At the DFT (PBEsol) level, rock-salt PbSe in Fm-3m (remark: without LO-TO splitting) shows a top optical phonon of 51 cm-1. Experiment gives it a zone-centre TO phonon of 5.4 meV, or 43.6 cm⁻¹ (far-infrared reflection).